{"compound": "In2S2Se", "space_group": "I41md, #109", "method": "M05-2X", "calculated energy gap [eV]": 5.07}
{"compound": "Ca3AlO", "space_group": "Pm-3m, #221", "method": "DFT-HSE06", "calculated energy gap [eV]": 0.00}
{"compound": "BaSnP2O8", "space_group": "C2/m, #12", "method": "rev-vdW-DF2", "calculated energy gap [eV]": 4.02, "measured": "optical gap = 3.65 eV (UV absorption edge, UV-Vis absorption)"}
{"compound": "BeZn4Se3Te2", "space_group": "Imm2", "system": "-1.5% uniaxial strain along [010], other dimensions held", "method": "DFT-HSE06", "calculated energy gap [eV]": 2.35}
{"compound": "Na2InGaSe4", "space_group": "I-4, #82", "system": "under 1.5 GPa", "method": "PBE0-1/3", "calculated energy gap [eV]": 3.86}
{"compound": "CdIn2GeAs4", "space_group": "I-42m, #121", "system": "constrained to the CdIn2SiAs4 lattice", "method": "DFT-HSE06", "calculated energy gap [eV]": 0.57}
{"compound": "Ba4Ra2As3I3", "space_group": "P-1, #2", "method": "SOGGA", "calculated energy gap [eV]": 1.02}
{"compound": "Na2Pb2S3", "space_group": "C2/m, #12", "system": "+0.75% strain applied along the [001] axis", "method": "HSE12", "calculated energy gap [eV]": 2.13}
{"compound": "Mg4RhAg", "space_group": "P4/mmm, #123", "system": "under 3 GPa", "method": "DFT-HSE06", "calculated energy gap [eV]": 0.00}
{"compound": "BaNbSbO6", "space_group": "Cm, #8", "method": "DFT-HSE06", "calculated energy gap [eV]": 4.66}
{"compound": "PbO2", "space_group": "C2/m, #12", "method": "DFT (LDA)", "calculated energy gap [eV]": 0.00, "measured": "PbO2 (β, P42/mnm): optical gap = 1.7 eV"}
{"compound": "HfSnGe2O8", "space_group": "Imm2, #44", "method": "mBJ", "calculated energy gap [eV]": 3.54}
{"compound": "MgNiZn", "space_group": "Imma, #74", "system": "constrained to the MgIrZn lattice", "method": "DFT-HSE06", "calculated energy gap [eV]": 0.00}
{"compound": "Cs2Cd2SnTe4", "space_group": "C2/m, #12", "method": "DFT-HSE06", "calculated energy gap [eV]": 1.48}
{"compound": "HfW2O8", "space_group": "P-3m1", "system": "+1.6% biaxial strain in the (0001) plane", "method": "DD-r2SCANH", "calculated energy gap [eV]": 6.81}
{"compound": "Cd2Sn2SSe3", "space_group": "Pmm2", "method": "WC", "calculated energy gap [eV]": 0.00}
{"compound": "TiTa2SiC4", "space_group": "P3m1, #156", "method": "HSEsol", "calculated energy gap [eV]": 0.00}
{"compound": "Mg2Ge4TeS2Se3", "space_group": "Cm, #8", "method": "WC", "calculated energy gap [eV]": 0.44}
{"compound": "Cu3AlNi2O6", "space_group": "C2/m, #12", "method": "DFT-HSE06", "remark": "doubtful: this method may have relaxed the cell to another structure than the given one", "calculated energy gap [eV]": 0.71}
{"compound": "SrZn2O3", "space_group": "Immm, #71", "method": "DFT-HSE06", "calculated energy gap [eV]": 3.00}
{"compound": "HfVN2", "space_group": "I41/amd, #141", "method": "DFT-r2SCAN", "remark": "not the ground state", "calculated energy gap [eV]": 0.00}
{"compound": "AuPO4", "space_group": "I-4, #82", "method": "DFT (LDA)", "calculated energy gap [eV]": 1.76}
{"compound": "Ni3PtN", "space_group": "Pm-3m", "method": "DFT-HSE06", "calculated energy gap [eV]": 0.00}
{"compound": "MgAt2", "space_group": "P42/nmc, #137", "method": "HSE06+D3", "calculated energy gap [eV]": 3.08}
{"compound": "RaMgBiH", "space_group": "P3m1, #156", "method": "DFT-HSE06", "calculated energy gap [eV]": 1.97}
{"compound": "ZrSnSSe3", "space_group": "Cm", "method": "GW (G0W0@r2SCAN)", "calculated energy gap [eV]": 1.40}
{"compound": "Al2NP", "space_group": "P3m1, #156", "method": "DFT-HSE06", "calculated energy gap [eV]": 0.28}
{"compound": "Sc2ZnSnO6", "space_group": "R3, #146", "method": "evGW0@r2SCAN", "calculated energy gap [eV]": 5.37}
{"compound": "Ca4Al3GaO10", "space_group": "C2/m", "method": "DFT (LDA)", "calculated energy gap [eV]": 3.33}
{"compound": "RhCu2In", "space_group": "P4/mmm, #123", "system": "+1.2% strain applied along the [001] axis", "method": "DFT-HSE06", "calculated energy gap [eV]": 0.00}
{"compound": "YZrAs", "space_group": "I4/mmm, #139", "method": "BEEF-vdW", "calculated energy gap [eV]": 0.00}
{"compound": "TaSb2N3", "space_group": "P4/mmm", "method": "DFT-HSE06", "calculated energy gap [eV]": 0.00}